{"formula": "missing O atom near the interface of amorphous HfO2 with amorphous In3GaZn2O8", "case": "0.1 Å deep in a-HfO2, measured from interface 1", "xc": "TASK", "remark": "one site in one model; one charge is only metastable; the defect moves or rebonds away from this site; a lower structure may be missing; the same calculation in HSE06 missed its lab check", "(+2/0) charge transition level above the VBM of amorphous In3GaZn2O8 [eV]": 2.11}